DFT results

LAK predicts that Cl2 Fr1 I1(10-10) (No. 166) (10.9 Å film) has an ionization potential of 6.12 eV.

r²SCAN gives a palladium substitutional on platinum in a sheet of Pt1 Se4 (1 in 4) a lattice parameter a of 5.007 Å, a unit cell dimension b of 7.012 Å, a height difference Δz between the highest and lowest atoms of 3.832 Å, an average distance from the dopant site to its 6 nearest neighbors of 2.546 Å and a ΔA_atom/A_atom of 0.644 %.

r²SCAN gives a strontium substitutional on barium in Au1 Ba2 (No. 139) (1 in 18) a lattice parameter a of 4.052 Å, a lattice parameter c of 15.20 Å, an average distance from the dopant site to its 9 nearest neighbors of 3.695 Å and a relative change in mean atomic volume of -0.844 %.

r²SCAN predicts that a neutral Tl vacancy (8-fold site) in Pd3Tl2Se2 (R-3m) (28-atom cell) has an average outward breathing displacement of the defect's nearest neighbours of 0.004 Å and a maximum atomic displacement in the host lattice of 0.080 Å.

r2SCAN+D3(BJ) predicts that a neutral Te-on-Se antisite (site 1 of 3) in Pt5S4Se3Te3 (P3m1) (45-atom cell) has an average outward breathing displacement of the defect's nearest neighbours of 0.070 Å and a maximum atomic displacement in the host lattice of 0.111 Å.

r²SCAN predicts that a hafnium substitutional on zirconium (8-fold site) in Pb3 Te1 Zr5 (No. 193) (1 in 20) has a lattice parameter a of 8.842 Å, a lattice parameter c of 6.183 Å, an average distance from the dopant site to its 8 nearest neighbors of 3.123 Å and a relative change in mean atomic volume of -0.154 %.

PBEsol predicts that Al1 Au3 Pd1(110) (No. 12) (11.4 Å film) has an E_vac − E_F of 4.79 eV.

r²SCAN gives a cadmium substitutional on mercury in Hg1 Li2 Sn1 Te4 (No. 121) (1 in 4) a lattice parameter a of 6.403 Å, a lattice parameter c of 12.86 Å, an average distance from the dopant site to its 4 nearest neighbors of 2.860 Å and a relative change in mean atomic volume of -0.006 %.

HSE06 predicts that the neutral germanium self-interstitial in Ge3 Si2 (No. 141) (30-atom cell) has a calculated E_LUMO − E_HOMO of 0.118 eV.

r²SCAN predicts that Mg1 Ni1 Si1(100) (No. 129) (5.8 Å film) has a surface energy γ of 1.33 J/m².

HSE06 gives Cr1 Cu1 F4 Mn2 O4 (No. 71) (remark: doubtful) a calculated E_g of 0.46 eV.

HSE06 gives Ge3 U1(111) (No. 221) (9.6 Å film) an E_vac − E_F of 4.09 eV.

r2SCAN+D4 gives Mg substituting for Al in Ga2AlN2As (Imm2) (1 in 5) an electronic density of states near the Fermi level (within about 0.4 eV) of 0.096 states/eV per atom.

HSE06 predicts that the (11-20) surface of Na2CdSTe (P3m1) (6.8 Å film) has a calculated minimum vertical band gap of 2.484 eV.

r²SCAN gives a platinum substitutional on copper in Ag1 Cu1 Sr1 (No. 119) (1 in 10) a lattice parameter a of 4.338 Å, a lattice parameter c of 15.78 Å, an average distance from the dopant site to its 3 nearest neighbors of 2.619 Å and a relative change in mean atomic volume of 0.279 %.

rev-vdW-DF2 predicts that the (110) surface of CaSn2S3 (I4/mmm) (8.6 Å film) has an E_vac − E_CBM of 3.45 eV.